First-principles data

rev-vdW-DF2//r2SCAN+rVV10 gives the reaction O-H* + Hf(NMe2)4 → O-Hf(NMe2)3* + HNMe2 (Hf(NMe2)4 = tetrakis(dimethylamido)hafnium) at a full inhibitor layer of bis(dimethylamino)dimethylsilane (bound by SiMe2(NMe2)2 + H* → SiC4H12N* + C2H7N; 2.0 per nm²) on β-Si3N4(0001) with surface group densities of 6.0 nm⁻² (OH) and 6.0 nm⁻² (NH) (1.50 nm² surface unit cell) (remark: not checked against measurements; the separated products may be too high; the slab has a lower form) a reaction energy (from the separated reactants to the separated products) of 1.13 eV.